{"compound": "rhombohedral boron nitride", "system": "2D form, 3-layer stack", "method": "DFT-PBEsol", "remark": "doubtful", "IP [eV]": 5.66}
{"compound": "rhombohedral dibismuth triselenide", "space_group": "R-3m, no. 166", "system": "2D form, 1 layer thick", "method": "vdW-DF", "IP [eV]": 6.05}